Computed values

Crystal	Symmetry	Case	Method	Remark	Result
HZO	#7	silicon–tantalum complex (SiHf–TaHf), polar o-phase, (001) planes stacked Hf/Zr/Hf/Zr, q = 0, spin state S = 1/2, local symmetry ~C1	PBEsol on HSE06 geometries	this charge is never the stable one	net spin magnetization summed over all Hf sites 0.03 electrons; net spin magnetization summed over all O sites 0.25 electrons; net spin magnetization summed over all Si sites 0.00 electrons; net spin magnetization summed over all Ta sites 0.51 electrons; net spin magnetization summed over all Zr sites 0.20 electrons
h-boron nitride	-	antisite nitrogen on the boron sublattice (NB), total spin moment of 1 μB in the +1 charge state and 0 μB in the 0 charge state	DFT (r2SCAN)	this method missed its lab check	E(+1/0) - E_VBM 1.46 eV; donor ionization energy (+1/0) 3.33 eV
wurtzite GaN with Ca on 25% of the cation sites and Nb on 12.5% of the cation sites	-	stress-free, one quasi-random Ga30Ca12Nb6N48 cell	r²SCAN+rVV10	not checked against measurements; functionals disagree widely	thickness-extensional coupling factor squared, k_t² 0.4 %
β-Si3N4(0001) with F and NH coverages of 6.0 and 6.0 nm⁻², respectively	-	ligand transfer F* + In(CH3)3 → CH3* + InF(CH3)2, which hands CH3 to a top Si atom (originally bonded to 3 N and 1 F), 1.50 nm² supercell	RPBE//r²SCAN+rVV10	not checked against measurements	pre-reaction adsorption energy, negative for a bound state 0.20 eV; reaction energy from the separated reactants to the separated products 0.44 eV; ΔE_rxn (separated reactants → adsorbed products, before desorption) 0.56 eV; desorption energy of the product molecule -0.12 eV
chlorinated m-HfO2(-111) with 9.2 Cl/nm²	-	reaction Hf* + 4 Cl* + 4 H2O(g) → Hf vacancy + Hf(OH)4(g) + 4 HCl(g) at a top Hf atom (originally bonded to 4 O and 3 Cl), 1.31 nm² supercell	ωB97M-V//r²SCAN+rVV10	r2SCAN+rVV10 missed its lab check on which materials etch; includes the strain of a crowded layer; may include a rearrangement of the surface	overall reaction energy per atom removed 3.14 eV
N diffusion along the coincidence interface of Rh(111) with TiN(001)	-	surface cell ratio 16:11, misorientation 4.3°, ε1 = 2.4% and ε2 = -0.8% in TiN	DFT-PBEsol	the same calculation in r2SCAN missed its lab check; an idealized interface	ΔE_sub of N relative to the most stable N state there 0.99 eV; ΔE(N_i) relative to the most stable N state there 0.00 eV
Si(111):H (1 H per top Si)	-	etch step (*Si)3SiH + NF2(g) → (*Si)3Si• + NHF2(g) (NF2• taking H), cell area 1.15 nm²	transition-state theory on HSE06-D3(BJ)//r²SCAN+rVV10	this method missed its lab check on barriers; semilocal DFT tends to lower or remove radicals' barriers	log10 of the forward rate per vacant site (s⁻¹) from the gas at a reactant partial pressure of 1 Torr and 25 °C -4.8; log10 of the forward rate per vacant site (s⁻¹) from the gas at a reactant partial pressure of 1 Torr and 250 °C -1.6; log10 of the forward rate per vacant site (s⁻¹) from the gas at a reactant partial pressure of 1 Torr and 600 °C 0.2; log10 of the forward rate constant (s⁻¹) at 25 °C, starting from the adsorbed reactant 4.1
S-doped SiGe (F-43m, 3.7×10²⁰ cm⁻³, 1.56% of Si sites substituted)	-	ordered alloy, periodic dopants (q = 0, site sym. -43m), undoped r2SCAN cell, w/o SOC	HSE06 on r²SCAN geometries	not checked against measurements; another form is close in energy, and other methods may prefer it; its carriers are neither clearly free nor bound	energy of the L valley above the CBM (undoped) 0.427 eV
bare Ta(110)	-	ordered monolayer of the sulfonic acid C8H18O3S (R-SO3H → RSO3* + ½ H2, R = octyl)	optB88-vdW on rev-vdW-DF2 geometries	this kind of calculation missed its lab check	packing density with the lowest energy per molecule among 3.72, 4.35 and 5.21 4.35 molecules/nm²
the gas-phase dissociative electron attachment e⁻ + Zr(OMe)4(PH3) → Zr(OMe)4⁻ + PH3	-	-	r²SCAN-D4//ωB97X-D3(BJ)	not checked against measurements	0 K thermochemical threshold energy 0.46 eV
gallium arsenide	-	gallium–oxygen complex (GaAs–OAs), charge +1, C1 symmetry, local vibrational mode: the highest of 2	RPBE at r²SCAN's lattice	the ground state's spin is unsure; the cell may be too small	harmonic frequency calculated in the 64-atom host supercell with one k-point 426 1/cm
a-InGaO (In:Ga = 1:1)	-	O atom (bonded to 3 Ga; 3.30 Å from the defect) at an O vacancy (charge +2; the missing O was bonded to 3 Ga; nearest metals Ga at 2.0 Å, Ga at 2.2 Å, Ga at 2.3 Å, Ga at 3.2 Å and In at 3.5 Å)	DFT (r2SCAN)	not checked against measurements; a learned potential made the glass; without the cell's charged background, about 0.2 eV higher per unit of positive charge; with the core hole its sign may differ	initial-state oxygen 1s core-electron binding energy minus its mean value in the film without defects 0.38 eV; initial-state oxygen 1s core-electron binding energy minus that of the same atom without the defect -0.11 eV
InF3(01-12)	-	ligand transfer F* + SiCl4 → Cl* + SiFCl3, which hands Cl to a top In atom (originally bonded to 6 F; already with 1 Cl in place of as many F), 1.17 nm² cell	r²SCAN+rVV10	this method missed its lab check on barriers; a lower path may exist; other bonds change too; the product has a lower form	largest cumulative energy rise from any state to a later one on the reaction and desorption pathway 0.95 eV
a-InZnO (In:Zn = 1:2)	-	O atom (bonded to 2 In and 1 Zn; 2.43 Å from the defect) at interstitial H (charge -1; as H on metal; nearest metals Zn at 1.6 Å, Zn at 1.9 Å, In at 2.2 Å, Zn at 3.0 Å and In at 3.4 Å)	DFT (r2SCAN)	not checked against measurements; a learned potential made the glass; usually not the lowest form at this charge; without the cell's charged background, about 0.2 eV higher per unit of positive charge; with the core hole its sign may differ	initial-state oxygen 1s core-electron binding energy minus its mean value in the film without defects -0.04 eV; initial-state oxygen 1s core-electron binding energy minus that of the same atom without the defect -0.02 eV
AlH3Cl* + Cu* → AlH2Cl* + CuH* on θ-CuAl2(101) with mixed Al/Cu termination	-	-	rev-vdW-DF2	the saddle is only one stage's, and another may be higher; DFT didn't follow the whole path	transition-state Al–H bond length for the bond being broken 1.60 Å; d_TS(H-Cu), forming bond 2.83 Å; magnitude of the imaginary frequency at the transition state in the rigid-slab approximation 44 1/cm; Bader charge on the adsorbate in the transition state (net) -1.83 e; zero-point energy correction to the forward activation energy -0.03 eV
bare (10-10)-oriented GaN surface	-	recoil ejection of N from the surface, 9.16 eV N recoil perpendicular to and away from the surface, site 0.91 Å below the outermost atom, 4 N–Ga surface bonds, cell area 0.99 nm², 0 K, one run	r²SCAN molecular dynamics	-	height of the N atom above its initial position at 4.89 fs 0.54 Å; height of the N atom above its initial position at 10.14 fs 1.07 Å; height of the N atom above its initial position at 14.96 fs 1.51 Å; height of the N atom above its initial position at 21.94 fs 2.04 Å; height of the N atom above its initial position at 30.68 fs 2.56 Å; height of the N atom above its initial position at 42.5 fs 3.08 Å